Relaxed structures from a DFT study of OH adsorbed on hydroxylated tetragonal SrTiO3(001), SrO-ended, with 3.3 OH that bridge two Sr and 3.3 lattice OH per nm²

They can include metastable forms and reference structures, such as a clean host or a free molecule. Learned potentials proposed many of the starting structures, and made any amorphous part.

A slab (H17O65Sr24Ti16, net moment 1 μB), relaxed in r2SCAN+rVV10 with the first 52 atoms held:
122
Lattice="11.0046 0 0 0 11.0046 0 0 0 30" pbc="T T F"
H 7.202 3.811 5.001
H 1.052 4.454 5.002
H 1.699 9.312 5
H 6.559 9.95 5.001
O 7.132 3.881 5.954
O 1.125 4.382 5.954
O 1.627 9.383 5.953
O 6.628 9.88 5.954
H 8.071 2.937 6.75
H 2.567 8.441 6.75
H 5.689 10.823 6.749
H 0.185 5.322 6.752
O 5.189 0.32 7.47
O 8.568 2.433 7.471
O 10.689 5.822 7.472
O 3.065 7.939 7.47
Sr 2.659 0.046 7.571
O 10.838 0.168 7.592
O 2.918 2.586 7.591
Sr 0.096 2.71 7.569
Sr 5.461 2.849 7.569
Sr 2.797 5.41 7.571
Sr 8.16 5.549 7.572
O 5.336 5.67 7.591
O 8.421 8.091 7.593
Sr 5.598 8.211 7.57
Sr 10.963 8.352 7.569
Sr 8.299 10.91 7.571
O 6.912 4.096 9.231
O 1.341 4.164 9.23
O 1.41 9.598 9.231
O 6.843 9.667 9.232
Ti 10.989 0.018 9.427
O 6.875 1.38 9.446
Ti 2.769 2.735 9.428
O 9.629 4.127 9.438
Ti 5.487 5.519 9.428
O 1.373 6.882 9.445
Ti 8.273 8.237 9.431
O 4.128 9.629 9.438
Ti 5.491 0.014 9.511
O 1.373 1.379 9.488
Ti 8.268 2.739 9.513
O 4.128 4.127 9.488
Ti 10.993 5.516 9.513
O 6.875 6.882 9.488
Ti 2.765 8.243 9.513
O 9.63 9.63 9.49
O 4.135 1.363 9.721
O 9.615 1.387 9.721
O 4.112 6.889 9.72
O 9.636 6.866 9.723
Sr 2.701 0.032 11.435
Sr 0.05 2.719 11.435
Sr 5.474 2.798 11.433
O 2.593 2.921 11.421
O 8.113 2.901 11.425
O 0.134 5.352 11.424
O 5.668 5.354 11.427
Sr 2.783 5.456 11.434
Sr 8.212 5.505 11.436
Sr 5.523 8.217 11.431
Sr 0 8.298 11.441
O 2.618 8.419 11.429
O 0.132 10.825 11.437
O 5.646 10.845 11.43
Sr 8.294 10.986 11.438
O 8.091 8.442 11.46
O 4.133 1.368 13.146
O 9.615 1.381 13.141
O 4.121 6.893 13.145
O 9.623 6.885 13.133
O 1.379 1.385 13.331
O 4.125 4.131 13.349
O 6.869 1.396 13.389
Ti 2.781 2.724 13.412
Ti 8.273 2.723 13.356
O 9.624 4.134 13.418
Ti 5.488 5.508 13.428
Ti 11.001 5.517 13.357
O 1.377 6.876 13.368
O 6.881 6.887 13.368
Ti 2.755 8.236 13.368
Ti 8.284 8.237 13.356
Ti 5.513 11.003 13.358
Ti 0.003 0.019 13.456
O 4.126 9.632 13.451
O 9.613 9.613 13.485
O 6.912 4.095 13.618
O 1.333 4.173 13.618
O 1.407 9.596 13.634
O 6.849 9.68 13.636
Sr 2.688 0.073 15.284
O 10.912 0.238 15.262
O 2.907 2.611 15.26
Sr 0.113 2.724 15.299
Sr 5.456 2.848 15.285
Sr 2.794 5.382 15.298
Sr 8.161 5.486 15.316
O 5.336 5.64 15.264
O 8.214 7.958 15.302
Sr 5.57 8.172 15.278
O 5.236 0.34 15.39
O 8.575 2.441 15.388
O 10.698 5.834 15.371
O 3.02 7.891 15.382
Sr 10.971 8.395 15.439
Sr 8.331 10.892 15.382
H 8.061 2.91 16.122
H 0.185 5.337 16.104
H 2.603 8.44 16.127
H 5.672 10.776 16.1
O 7.108 3.821 16.923
O 1.108 4.402 16.915
O 1.787 9.457 16.909
O 9.221 9.105 16.95
O 6.484 9.762 16.98
H 8.301 8.992 17.244
H 7.171 3.764 17.877
H 1.026 4.491 17.865
H 1.685 9.416 17.86
H 6.269 9.977 17.889

A slab (H17O65Sr24Ti16, net moment 1 μB), relaxed in r2SCAN+rVV10 with the first 52 atoms held:
122
Lattice="11.0046 0 0 0 11.0046 0 0 0 30" pbc="T T F"
H 7.202 3.811 5.001
H 1.052 4.454 5.002
H 1.699 9.312 5
H 6.559 9.95 5.001
O 7.132 3.881 5.954
O 1.125 4.382 5.954
O 1.627 9.383 5.953
O 6.628 9.88 5.954
H 8.071 2.937 6.75
H 2.567 8.441 6.75
H 5.689 10.823 6.749
H 0.185 5.322 6.752
O 5.189 0.32 7.47
O 8.568 2.433 7.471
O 10.689 5.822 7.472
O 3.065 7.939 7.47
Sr 2.659 0.046 7.571
O 10.838 0.168 7.592
O 2.918 2.586 7.591
Sr 0.096 2.71 7.569
Sr 5.461 2.849 7.569
Sr 2.797 5.41 7.571
Sr 8.16 5.549 7.572
O 5.336 5.67 7.591
O 8.421 8.091 7.593
Sr 5.598 8.211 7.57
Sr 10.963 8.352 7.569
Sr 8.299 10.91 7.571
O 6.912 4.096 9.231
O 1.341 4.164 9.23
O 1.41 9.598 9.231
O 6.843 9.667 9.232
Ti 10.989 0.018 9.427
O 6.875 1.38 9.446
Ti 2.769 2.735 9.428
O 9.629 4.127 9.438
Ti 5.487 5.519 9.428
O 1.373 6.882 9.445
Ti 8.273 8.237 9.431
O 4.128 9.629 9.438
Ti 5.491 0.014 9.511
O 1.373 1.379 9.488
Ti 8.268 2.739 9.513
O 4.128 4.127 9.488
Ti 10.993 5.516 9.513
O 6.875 6.882 9.488
Ti 2.765 8.243 9.513
O 9.63 9.63 9.49
O 4.135 1.363 9.721
O 9.615 1.387 9.721
O 4.112 6.889 9.72
O 9.636 6.866 9.723
Sr 2.731 0.038 11.432
Sr 0.043 2.748 11.435
Sr 5.473 2.799 11.434
O 2.583 2.906 11.426
O 8.12 2.904 11.424
O 5.658 5.338 11.422
O 0.141 5.356 11.425
Sr 2.782 5.456 11.434
Sr 8.204 5.534 11.436
Sr 5.553 8.223 11.433
Sr 10.965 8.274 11.438
O 2.606 8.418 11.43
O 8.12 8.439 11.437
O 5.636 10.845 11.429
Sr 8.256 10.962 11.442
O 0.161 10.822 11.46
O 4.129 1.365 13.144
O 9.632 1.372 13.135
O 4.118 6.89 13.147
O 9.64 6.876 13.141
O 4.128 4.127 13.35
O 6.872 6.875 13.33
Ti 5.502 0.018 13.368
Ti 10.978 0.017 13.357
O 1.37 1.374 13.367
O 6.873 1.385 13.37
Ti 2.77 2.745 13.427
Ti 8.261 2.737 13.357
O 9.633 4.124 13.417
Ti 5.477 5.529 13.413
Ti 10.988 5.529 13.356
O 1.381 6.866 13.39
Ti 2.744 8.256 13.358
O 4.126 9.63 13.45
Ti 8.254 8.235 13.455
O 9.645 9.648 13.484
O 6.919 4.088 13.617
O 1.341 4.166 13.619
O 1.403 9.585 13.635
O 6.846 9.669 13.636
Sr 2.683 0.083 15.277
O 0.036 0.297 15.301
O 2.915 2.619 15.264
Sr 0.095 2.769 15.316
Sr 5.46 2.871 15.296
Sr 2.799 5.407 15.286
Sr 8.142 5.531 15.3
O 5.347 5.648 15.26
O 8.345 8.02 15.262
Sr 5.568 8.184 15.284
O 5.229 0.365 15.381
O 8.56 2.423 15.371
O 10.682 5.814 15.387
O 3.017 7.919 15.391
Sr 10.93 8.363 15.376
Sr 8.294 10.864 15.439
H 8.068 2.919 16.104
H 0.192 5.345 16.122
H 2.58 8.487 16.1
H 5.649 10.821 16.125
O 7.143 3.854 16.913
O 1.144 4.437 16.924
O 6.467 9.808 16.908
O 1.77 9.501 16.982
O 10.045 10.154 16.952
H 10.966 10.26 17.248
H 7.222 3.769 17.864
H 1.075 4.495 17.877
H 1.995 9.284 17.889
H 6.561 9.851 17.86

A slab (H17O65Sr24Ti16, net moment 1 μB), relaxed in r2SCAN+rVV10 with the first 52 atoms held:
122
Lattice="11.0046 0 0 0 11.0046 0 0 0 30" pbc="T T F"
H 7.202 3.811 5.001
H 1.052 4.454 5.002
H 1.699 9.312 5
H 6.559 9.95 5.001
O 7.132 3.881 5.954
O 1.125 4.382 5.954
O 1.627 9.383 5.953
O 6.628 9.88 5.954
H 8.071 2.937 6.75
H 2.567 8.441 6.75
H 5.689 10.823 6.749
H 0.185 5.322 6.752
O 5.189 0.32 7.47
O 8.568 2.433 7.471
O 10.689 5.822 7.472
O 3.065 7.939 7.47
Sr 2.659 0.046 7.571
O 10.838 0.168 7.592
O 2.918 2.586 7.591
Sr 0.096 2.71 7.569
Sr 5.461 2.849 7.569
Sr 2.797 5.41 7.571
Sr 8.16 5.549 7.572
O 5.336 5.67 7.591
O 8.421 8.091 7.593
Sr 5.598 8.211 7.57
Sr 10.963 8.352 7.569
Sr 8.299 10.91 7.571
O 6.912 4.096 9.231
O 1.341 4.164 9.23
O 1.41 9.598 9.231
O 6.843 9.667 9.232
Ti 10.989 0.018 9.427
O 6.875 1.38 9.446
Ti 2.769 2.735 9.428
O 9.629 4.127 9.438
Ti 5.487 5.519 9.428
O 1.373 6.882 9.445
Ti 8.273 8.237 9.431
O 4.128 9.629 9.438
Ti 5.491 0.014 9.511
O 1.373 1.379 9.488
Ti 8.268 2.739 9.513
O 4.128 4.127 9.488
Ti 10.993 5.516 9.513
O 6.875 6.882 9.488
Ti 2.765 8.243 9.513
O 9.63 9.63 9.49
O 4.135 1.363 9.721
O 9.615 1.387 9.721
O 4.112 6.889 9.72
O 9.636 6.866 9.723
Sr 2.693 0.039 11.43
Sr 0.05 2.709 11.447
Sr 5.468 2.77 11.427
O 2.602 2.921 11.43
O 8.129 2.947 11.433
O 0.109 5.316 11.437
O 5.652 5.357 11.45
Sr 2.767 5.456 11.444
Sr 8.243 5.54 11.425
Sr 5.555 8.237 11.436
Sr 10.97 8.317 11.445
O 2.631 8.403 11.431
O 8.105 8.408 11.43
O 5.631 10.83 11.412
O 0.149 10.857 11.433
Sr 8.29 10.942 11.434
O 4.094 1.331 13.148
O 9.561 1.355 13.143
O 9.608 6.822 13.145
O 4.11 6.844 13.229
Ti 5.521 0.031 13.331
O 6.803 1.415 13.286
Ti 5.553 5.495 13.336
O 1.357 6.904 13.337
O 1.346 1.403 13.359
Ti 2.773 2.739 13.442
Ti 8.292 2.744 13.371
O 4.168 4.105 13.393
Ti 0.037 5.545 13.377
O 6.841 6.922 13.365
Ti 8.298 8.223 13.447
Ti 2.787 8.278 13.355
O 4.154 9.592 13.401
O 9.665 9.6 13.384
Ti 10.986 0.053 13.455
O 9.64 4.06 13.585
O 1.366 4.187 13.626
O 6.913 4.177 13.602
O 1.435 9.622 13.638
O 6.877 9.699 13.621
Sr 2.68 0.067 15.287
O 10.823 0.205 15.284
O 8.089 2.344 15.342
O 2.889 2.577 15.274
Sr 5.511 2.802 15.252
Sr 2.838 5.447 15.282
O 8.432 8.092 15.279
Sr 5.611 8.242 15.276
Sr 10.998 8.399 15.325
Sr 8.297 10.878 15.327
O 5.207 0.289 15.365
Sr 8.289 5.508 15.39
O 5.334 5.73 15.363
O 10.828 5.909 15.356
O 3.04 7.969 15.387
Sr 0.174 2.815 15.47
H 8.549 2.899 16.07
H 0.314 5.41 16.095
H 2.567 8.481 16.121
H 5.699 10.81 16.106
O 9.426 3.784 16.919
O 6.455 4.482 16.857
O 1.341 4.593 16.939
O 1.662 9.446 16.923
O 6.611 9.873 16.926
H 5.9 5.01 17.438
H 9.014 3.741 17.783
H 0.904 4.57 17.792
H 1.73 9.358 17.875
H 6.522 9.958 17.876

A slab (H17O65Sr24Ti16, net moment 1 μB), relaxed in r2SCAN+rVV10 with the first 52 atoms held:
122
Lattice="11.0046 0 0 0 11.0046 0 0 0 30" pbc="T T F"
H 7.202 3.811 5.001
H 1.052 4.454 5.002
H 1.699 9.312 5
H 6.559 9.95 5.001
O 7.132 3.881 5.954
O 1.125 4.382 5.954
O 1.627 9.383 5.953
O 6.628 9.88 5.954
H 8.071 2.937 6.75
H 2.567 8.441 6.75
H 5.689 10.823 6.749
H 0.185 5.322 6.752
O 5.189 0.32 7.47
O 8.568 2.433 7.471
O 10.689 5.822 7.472
O 3.065 7.939 7.47
Sr 2.659 0.046 7.571
O 10.838 0.168 7.592
O 2.918 2.586 7.591
Sr 0.096 2.71 7.569
Sr 5.461 2.849 7.569
Sr 2.797 5.41 7.571
Sr 8.16 5.549 7.572
O 5.336 5.67 7.591
O 8.421 8.091 7.593
Sr 5.598 8.211 7.57
Sr 10.963 8.352 7.569
Sr 8.299 10.91 7.571
O 6.912 4.096 9.231
O 1.341 4.164 9.23
O 1.41 9.598 9.231
O 6.843 9.667 9.232
Ti 10.989 0.018 9.427
O 6.875 1.38 9.446
Ti 2.769 2.735 9.428
O 9.629 4.127 9.438
Ti 5.487 5.519 9.428
O 1.373 6.882 9.445
Ti 8.273 8.237 9.431
O 4.128 9.629 9.438
Ti 5.491 0.014 9.511
O 1.373 1.379 9.488
Ti 8.268 2.739 9.513
O 4.128 4.127 9.488
Ti 10.993 5.516 9.513
O 6.875 6.882 9.488
Ti 2.765 8.243 9.513
O 9.63 9.63 9.49
O 4.135 1.363 9.721
O 9.615 1.387 9.721
O 4.112 6.889 9.72
O 9.636 6.866 9.723
Sr 2.703 0.032 11.435
Sr 0.045 2.721 11.433
Sr 5.465 2.771 11.43
O 2.599 2.919 11.426
O 8.097 2.903 11.431
O 0.145 5.359 11.424
Sr 2.752 5.461 11.436
Sr 8.232 5.544 11.439
Sr 5.543 8.252 11.439
Sr 10.973 8.305 11.435
O 2.605 8.395 11.424
O 8.071 8.387 11.437
O 0.168 10.851 11.422
O 5.661 10.87 11.43
Sr 8.282 10.955 11.435
O 5.688 5.342 11.459
O 4.141 1.374 13.145
O 9.622 1.386 13.148
O 4.135 6.877 13.133
O 9.635 6.867 13.141
O 9.636 9.635 13.329
Ti 10.977 0.029 13.413
O 1.379 1.375 13.351
O 6.882 1.379 13.445
Ti 2.756 2.738 13.427
Ti 8.245 2.757 13.358
O 4.133 4.133 13.366
O 9.648 4.122 13.397
Ti 5.485 5.532 13.356
Ti 10.972 5.517 13.355
O 1.384 6.876 13.41
Ti 2.76 8.244 13.358
O 4.123 9.634 13.375
Ti 5.477 11.003 13.368
O 6.862 6.863 13.485
Ti 8.271 8.257 13.456
O 6.927 4.102 13.636
O 1.343 4.164 13.617
O 1.421 9.589 13.618
O 6.844 9.664 13.635
Sr 2.632 0.047 15.297
O 10.861 0.155 15.26
O 2.888 2.591 15.264
Sr 0.092 2.703 15.283
Sr 5.421 2.822 15.277
Sr 2.728 5.406 15.32
O 5.203 5.468 15.302
O 8.491 8.163 15.262
Sr 10.977 8.37 15.3
Sr 8.321 10.94 15.285
O 5.144 0.278 15.381
O 8.587 2.485 15.392
Sr 8.146 5.58 15.379
O 10.702 5.831 15.388
O 3.077 7.944 15.37
Sr 5.639 8.213 15.437
H 8.021 2.924 16.103
H 0.158 5.311 16.124
H 2.583 8.44 16.102
H 5.689 10.858 16.125
O 1.06 4.351 16.925
O 6.356 6.468 16.95
O 1.654 9.367 16.913
O 6.698 10.037 16.907
O 7.011 3.735 16.981
H 6.251 5.547 17.245
H 7.224 3.521 17.892
H 1.004 4.414 17.88
H 1.744 9.283 17.864
H 6.655 9.941 17.859

A slab (H17O65Sr24Ti16, net moment 1 μB), relaxed in r2SCAN+rVV10 with the first 52 atoms held:
122
Lattice="11.0046 0 0 0 11.0046 0 0 0 30" pbc="T T F"
H 7.202 3.811 5.001
H 1.052 4.454 5.002
H 1.699 9.312 5
H 6.559 9.95 5.001
O 7.132 3.881 5.954
O 1.125 4.382 5.954
O 1.627 9.383 5.953
O 6.628 9.88 5.954
H 8.071 2.937 6.75
H 2.567 8.441 6.75
H 5.689 10.823 6.749
H 0.185 5.322 6.752
O 5.189 0.32 7.47
O 8.568 2.433 7.471
O 10.689 5.822 7.472
O 3.065 7.939 7.47
Sr 2.659 0.046 7.571
O 10.838 0.168 7.592
O 2.918 2.586 7.591
Sr 0.096 2.71 7.569
Sr 5.461 2.849 7.569
Sr 2.797 5.41 7.571
Sr 8.16 5.549 7.572
O 5.336 5.67 7.591
O 8.421 8.091 7.593
Sr 5.598 8.211 7.57
Sr 10.963 8.352 7.569
Sr 8.299 10.91 7.571
O 6.912 4.096 9.231
O 1.341 4.164 9.23
O 1.41 9.598 9.231
O 6.843 9.667 9.232
Ti 10.989 0.018 9.427
O 6.875 1.38 9.446
Ti 2.769 2.735 9.428
O 9.629 4.127 9.438
Ti 5.487 5.519 9.428
O 1.373 6.882 9.445
Ti 8.273 8.237 9.431
O 4.128 9.629 9.438
Ti 5.491 0.014 9.511
O 1.373 1.379 9.488
Ti 8.268 2.739 9.513
O 4.128 4.127 9.488
Ti 10.993 5.516 9.513
O 6.875 6.882 9.488
Ti 2.765 8.243 9.513
O 9.63 9.63 9.49
O 4.135 1.363 9.721
O 9.615 1.387 9.721
O 4.112 6.889 9.72
O 9.636 6.866 9.723
Sr 2.714 0.033 11.426
Sr 0.058 2.713 11.442
Sr 5.466 2.78 11.441
O 2.591 2.913 11.435
O 8.087 2.884 11.438
O 0.133 5.38 11.441
Sr 2.791 5.446 11.427
O 5.671 5.351 11.434
Sr 8.205 5.515 11.443
Sr 5.517 8.247 11.422
Sr 10.992 8.306 11.436
O 2.573 8.384 11.412
O 8.112 8.4 11.449
O 0.157 10.856 11.434
O 5.677 10.874 11.406
Sr 8.261 11.001 11.425
O 4.104 1.327 13.13
O 9.582 1.363 13.148
O 4.079 6.85 13.144
O 9.588 6.87 13.247
Ti 2.783 8.265 13.33
Ti 8.246 8.296 13.319
O 4.153 9.558 13.287
Ti 5.479 0.039 13.45
Ti 10.993 0.037 13.436
O 1.35 1.413 13.386
Ti 2.804 2.732 13.447
Ti 8.286 2.771 13.37
O 4.153 4.101 13.367
O 9.652 4.115 13.383
Ti 0.021 5.527 13.365
Ti 5.49 5.527 13.438
O 1.335 6.909 13.411
O 6.855 6.924 13.396
O 9.659 9.602 13.375
O 6.837 1.404 13.525
O 6.936 4.12 13.635
O 1.363 4.191 13.647
O 1.441 9.629 13.622
O 6.925 9.66 13.59
Sr 2.663 0.045 15.311
O 10.839 0.17 15.274
O 2.962 2.571 15.281
Sr 0.132 2.728 15.316
Sr 2.816 5.431 15.292
Sr 8.191 5.576 15.28
O 5.326 5.652 15.272
Sr 5.565 8.279 15.256
Sr -0.001 8.367 15.278
O 5.163 10.951 15.292
Sr 8.29 11.002 15.312
O 8.627 2.524 15.381
Sr 5.537 2.905 15.41
O 10.717 5.808 15.404
O 3.053 7.966 15.371
O 8.471 8.09 15.382
H 8.132 3.027 16.109
H 0.218 5.319 16.128
H 2.568 8.46 16.109
H 5.827 0.457 16.395
O 7.271 4.043 16.924
O 1.181 4.392 16.921
O 7.217 9.282 16.881
O 1.64 9.384 16.925
O 6.402 1.059 17.061
H 7.759 8.693 17.414
H 6.55 0.504 17.831
H 7.274 3.733 17.831
H 1.109 4.454 17.874
H 1.717 9.301 17.877
